Simulation summary

Formula	Symmetry	Case	Functional	Remark	Result	observed
LiSr8In14SbSe16S16	Pm	-	HSEsol	-	net moment 0.0 μB per atom	-
(001) epsilon1-copper germanide surface	Pmmn	-	RPBE	-	adsorption energy of O by RPBE 1.09 eV	-
NaAg2O4	I41/a	-	r2SCAN	-	density 5.37 g/cm³; energy above competing phases 195 meV/atom; cohesive energy 2.93 eV/atom; states at Fermi level 0.52 per eV per atom	-
(001) Sc3Zr4Pd4 surface	I4/mmm	-	r2SCAN	-	surface energy 1.1 J/m²	-
(001) Ge34Sb5 surface	P-1	-	RPBE	relaxed again to a volume 9% larger than its try's	adsorption energy of H by RPBE -0.28 eV; adsorption energy of OH by RPBE -0.30 eV; adsorption energy of H less that of OH by RPBE 0.02 eV	-
MoIr5Pt3	Imm2	(011) surface	r2SCAN	-	surface energy 2.4 J/m²	-
rhombohedral aluminum carbide	-	-	r2SCAN	-	energy of formation -0.2 eV per atom	formation enthalpy -208 kJ/mol, or -0.308 eV/atom (trigonal, 298.15 K)
PtSnGe	P21	-	r2SCAN	-	density 10.27 g/cm³; energy above competing phases 51 meV/atom; cohesive energy 4.63 eV/atom; states at Fermi level 0.39 per eV per atom	-
CeCu3Mn4O12	Im-3	-	r2SCAN	-	density 6.37 g/cm³; energy above competing phases -3 meV/atom; cohesive energy 5.07 eV/atom; states at Fermi level 0.45 per eV per atom	-
copper(II) tantalate	Immm	-	r²SCAN+U	-	density 8.13 g/cm³; energy above competing phases 18 meV/atom	-
Sr9Bi2Te6	P21/c	-	r²SCAN+rVV10	-	bulk modulus 32 GPa	-
(100) tetragonal yttrium phosphate surface	-	-	r2SCAN	-	surface energy 0.8 J/m²	-